Calculated properties

crystal; case; theory; remark; triplet energy relative to the singlet (without ZPE) [eV]
gaseous LaCp; name: (cyclopentadienyl)lanthanum; r2SCAN-D4//ωB97X-D3(BJ); a ground state's spin is unsure; -0.06
gaseous CrO2Br⁺; singlet, cation of: bromodioxochromium; ωB97M-V//ωB97X-D3(BJ); a ground state's spin is unsure; -0.12